Simulation summary

| Formula | Space group | System | Functional | Remark | Result |
|---|---|---|---|---|---|
| Pd6Au5Al | Immm, no. 71 | - | r2SCAN | - | density of states N(E) averaged over approximately EF ± 0.4 eV 0.351 states/eV per atom |
| Ag2CuSn | Pm | Au substituting for Cu (next to 6 Ag, 2 Cu and 4 Sn), 12.5% Au | PBEsol | doubtful | density of states N(E) averaged over approximately EF ± 0.4 eV 0.286 states/eV per atom |
| Ca2IrSi | R3m, no. 160 | point defect V_Ir^0, supercell of 28 atoms | HSE06 | - | density of states N(E) averaged over approximately EF ± 0.4 eV 0.593 states/eV per atom |
| MoSi2-type Ti2Pd | I4/mmm | Ga substituting for Pd, 1 in 9 | PBEsol | - | density of states N(E) averaged over approximately EF ± 0.4 eV 0.810 states/eV per atom |
| delafossite PdCoO2 | R-3m, no. 166 | point defect Pt_Pd, 25% Pt-doped | HISS | - | density of states N(E) averaged over approximately EF ± 0.4 eV 0.063 states/eV per atom |
| MnCoGa2 | I4/mmm, no. 139 | - | r2SCAN | doubtful: it relaxed to a cell whose proportions differ from the given one's by over 8% | density of states N(E) averaged over approximately EF ± 0.4 eV 0.388 states/eV per atom; largest atomic spin magnetic moment 3.567 Bohr magnetons |
| Ca2MgCu2 | P-3m1, no. 164 | point defect V_Cu^0, supercell of 30 atoms | AM05 | - | density of states N(E) averaged over approximately EF ± 0.4 eV 0.670 states/eV per atom |
| MnFeIrAl | R3m, no. 160 | point defect Co_Fe, sublattice concentration 1/8 | r2SCAN | - | density of states N(E) averaged over approximately EF ± 0.4 eV 0.678 states/eV per atom; spin polarization ratio near the Fermi energy -18.16 %; net spin magnetization integrated over the cell 12.79 Bohr magnetons; largest atomic spin magnetic moment 3.486 Bohr magnetons |